Simulation summary

monoclinic ZrO2 [P2_1/c], substitutional ruthenium on the zirconium site, μ_tot(q = 0) = 2 μB, μ_tot(q = -1) = 1 μB
functional: DFT (r2SCAN)
remark: the host also self-traps holes; such values missed their lab check
emission width at 0 K (hole capture at charge -1): 0.50 eV